| compound | space group | case | theory | substitution energy [eV] |
|---|---|---|---|---|
| HfPt3Se5Te3 | P3m1 | Sb substituting for Se (site 4 of 5), 1 in 15 | HSE06+D3(BJ) | -0.02 |